formula	space group	functional	lowest optical-branch frequency at the BZ center (negative for an imaginary mode) [cm⁻¹]
rhombohedral BaRh₂Sb	R3̄m	PET-OMat-S (machine-learned potential)	54.87
Ta4Mo3	R-3m	EAM (force field)	99.81
hexagonal Mg₆ZnIn₂	P6̄2m	PBEsol	53.12
tetragonal La₂IrRhB₂N₂	P4̄m2	PBEsol	101.6